DFT results

[PBEsol (partly with r2SCAN force constants) + T-matrix and Boltzmann transport] C (space group Fd-3m), Cl on C's site, charge +1, no free-carrier scattering (remark: the same calculation in r2SCAN missed its lab check on dopants that give free carriers; from a small supercell, whose images affect the defect strongly; the force constants are rough): phononic thermal conductivity at 300 K with 1 × 10¹⁷ defects per cubic centimeter = 2290 W m-1 K-1, lattice component of the thermal conductivity at 300 K with 1 × 10¹⁸ defects per cm³ = 2070 W m-1 K-1, κph (T = 300 K, n_def = 1 × 10¹⁹ cm⁻³) = 1290 W m-1 K-1, lattice thermal conductivity (LTC) with 1 × 10^20 defects/cm^3 at T = 300 K = 462 W m-1 K-1
[PBEsol (partly with r2SCAN force constants) + T-matrix and Boltzmann transport] zinc-blende GaAs, Sr_Ga defect, charge -1, Sr relaxed off the site, no free-carrier scattering, 1e20 defects/cm³ (remark: the same calculation in r2SCAN missed its lab check on dopants that give free carriers; the defect's scattering is probably a little low; from a small supercell, whose images affect the defect strongly; rough, as an atom is too loosely held to be harmonic): lattice thermal conductivity κL at 300 K including only the force-constant perturbation of the defect = 13.5 W m-1 K-1
[r2SCAN + T-matrix and Boltzmann transport] cassiterite (SnO2), W_Sn defect, charge +2, no free-carrier scattering, 1e20 defects/cm³ (remark: this method missed its lab check on dopants that give free carriers; the defect's scattering is probably a little low; the change in the bonds probably reaches beyond the atoms calculated): lattice thermal conductivity perpendicular to the c axis at 300 K = 28.6 W m-1 K-1, lattice thermal conductivity along the c axis at 300 K = 40.6 W m-1 K-1
[r2SCAN + T-matrix and Boltzmann transport] alpha-Ga2O3, C_O defect, charge +4, C relaxed off the site, like an interstitial beside a vacancy, no free-carrier scattering, 1e20 defects/cm³, averaged over directions (remark: this method missed its lab check on dopants that give free carriers; the defect's scattering is probably a little low): lattice thermal conductivity κL at 300 K including only the force-constant perturbation of the defect = 9.97 W m-1 K-1